Calculated properties

Interstitial Li in In3AlO6 in R-3 was studied in the study of a defect (r2SCAN, against HSE06's band edges), where its defect formation energy for a midgap Fermi level, minimized over the allowed atomic chemical potentials equals 0.40 eV and its midgap interstitial formation energy E_form relative to the elemental phase equals -2.00 eV.
Within the study of a defect (r2SCAN, against HSE06's band edges), Sb on Ge's site in GeSiS4 in I-4 is found to have a defect formation energy for a midgap Fermi level, minimized over the allowed atomic chemical potentials of 1.11 eV.
Within the study of a defect (r2SCAN+rVV10, against HSE06's band edges, with one trapped carrier's self-interaction removed), the point defect Sb_Te in MgCd₄Te₅ in No. 119 is found to have a defect formation energy for a midgap Fermi level, minimized over the allowed atomic chemical potentials of 0.60 eV.
Within the study of a defect (r2SCAN+rVV10, against HSE06's band edges), the point defect Zn_Sn in MgCdSn₂As₄ in No. 82 is found to have a defect formation energy for a midgap Fermi level, minimized over the allowed atomic chemical potentials of 1.57 eV and an E_form (lowest-energy defect site, midgap EF, growth conditions favouring the defect) of 1.57 eV.
Within the study of a defect (r2SCAN, against HSE06's band edges), Ga on Ta's site in Ba2Ta2O7 in Cmcm is found to have a defect formation energy for a midgap Fermi level, minimized over the allowed atomic chemical potentials of 2.14 eV.
Within the study of a defect (r2SCAN+rVV10, against HSE06's band edges), the point defect Si_Te in CdBe₄Te₅ in No. 119 is found to have a defect formation energy for a midgap Fermi level, minimized over the allowed atomic chemical potentials of 1.25 eV.
Within the study of a defect (r2SCAN+rVV10, against HSE06's band edges), the point defect Brᵢ in carbon dioxide-I is found to have a defect formation energy for a midgap Fermi level, minimized over the allowed atomic chemical potentials of 3.60 eV and a midgap interstitial formation energy E_form relative to the elemental phase of 2.52 eV.
Within the study of a defect (r2SCAN+rVV10, against HSE06's band edges), the point defect Beᵢ in Hg₄BeSe₅ in No. 82 is found to have a defect formation energy for a midgap Fermi level, minimized over the allowed atomic chemical potentials of 0.67 eV and a midgap interstitial formation energy E_form relative to the elemental phase of -0.71 eV.
Within the study of a defect (r2SCAN+rVV10, against HSE06's band edges), the point defect As_Se in Mg₂CdSeS₂ in No. 36 is found to have a defect formation energy for a midgap Fermi level, minimized over the allowed atomic chemical potentials of 1.41 eV.
Within the study of a defect (r2SCAN, against HSE06's band edges), the point defect Clᵢ in Cu₂MgSiS₄ in No. 31 is found to have a defect formation energy for a midgap Fermi level, minimized over the allowed atomic chemical potentials of 3.25 eV and a midgap interstitial formation energy E_form relative to the elemental phase of 1.26 eV.
The point defect Alᵢ in Bi₃Ga₅O₁₂ in No. 230 was studied in the study of a defect (r2SCAN, against HSE06's band edges, with one trapped carrier's self-interaction removed), where its defect formation energy for a midgap Fermi level, minimized over the allowed atomic chemical potentials equals 4.23 eV and its midgap interstitial formation energy E_form relative to the elemental phase equals -0.96 eV.
The point defect Naᵢ in InTa₇O₁₉ in No. 188 was studied in the study of a defect (r2SCAN, against HSE06's band edges, with one trapped carrier's self-interaction removed), where its defect formation energy for a midgap Fermi level, minimized over the allowed atomic chemical potentials equals -1.34 eV and its midgap interstitial formation energy E_form relative to the elemental phase equals -3.49 eV.
The point defect In_Hf in Na₃LiHf₂S₆ in No. 12 was studied in the study of a defect (r2SCAN, against HSE06's band edges, with one trapped carrier's self-interaction removed), where its defect formation energy for a midgap Fermi level, minimized over the allowed atomic chemical potentials equals 0.29 eV.
Within the study of a defect (r2SCAN, against HSE06's band edges), the point defect Cu_Si in 6H-silicon carbide is found to have a defect formation energy for a midgap Fermi level, minimized over the allowed atomic chemical potentials of 4.66 eV and an E_form (lowest-energy defect site, midgap EF, growth conditions favouring the defect) of 4.65 eV.
Within the study of a defect (r2SCAN, against HSE06's band edges), the point defect Clᵢ in monoclinic copper germanium sulfide is found to have a defect formation energy for a midgap Fermi level, minimized over the allowed atomic chemical potentials of 3.51 eV and a midgap interstitial formation energy E_form relative to the elemental phase of 2.13 eV.
Hf on Nd's site in NdIO5 in C2/c was studied in the study of a defect (r2SCAN, against HSE06's band edges), where its defect formation energy for a midgap Fermi level, minimized over the allowed atomic chemical potentials equals 1.10 eV and its E_form (lowest-energy defect site, midgap EF, growth conditions favouring the defect) equals 1.10 eV.
Vanadium at the Y position in Y₃ScO₆ in No. 206 was studied in the study of a defect (r2SCAN, against HSE06's band edges), where its defect formation energy for a midgap Fermi level, minimized over the allowed atomic chemical potentials equals 0.71 eV.
Within the study of a defect (r2SCAN+rVV10, against HSE06's band edges), the point defect Pd_Sb in Sb₄Se₃S₃ in No. 26 is found to have a defect formation energy for a midgap Fermi level, minimized over the allowed atomic chemical potentials of 0.50 eV.
Within the study of a defect (r2SCAN, against HSE06's band edges), the point defect Cr_Ga in GaAl₇O₁₂ in No. 148 is found to have a defect formation energy for a midgap Fermi level, minimized over the allowed atomic chemical potentials of 0.01 eV.
Within the study of a defect (r2SCAN, against HSE06's band edges), the point defect Li_Y in monoclinic yttrium oxytungstate is found to have a defect formation energy for a midgap Fermi level, minimized over the allowed atomic chemical potentials of 1.68 eV.
The point defect Agᵢ in Hg₂CdTe₃ in No. 9 was studied in the study of a defect (r2SCAN+rVV10, against HSE06's band edges), where its defect formation energy for a midgap Fermi level, minimized over the allowed atomic chemical potentials equals 0.37 eV and its midgap interstitial formation energy E_form relative to the elemental phase equals 0.37 eV.
The point defect Si_P in Na₃Ca₃AlP₄ in No. 186 was studied in the study of a defect (r2SCAN, against HSE06's band edges, with one trapped carrier's self-interaction removed), where its defect formation energy for a midgap Fermi level, minimized over the allowed atomic chemical potentials equals 0.80 eV.
The point defect Hᵢ in LiBaAs in No. 187 was studied in the study of a defect (r2SCAN, against HSE06's band edges), where its defect formation energy for a midgap Fermi level, minimized over the allowed atomic chemical potentials equals 0.30 eV.
Within the study of a defect (r2SCAN, against HSE06's band edges), the point defect Si_As in Ga₄As₃P in No. 215 is found to have a defect formation energy for a midgap Fermi level, minimized over the allowed atomic chemical potentials of 0.18 eV.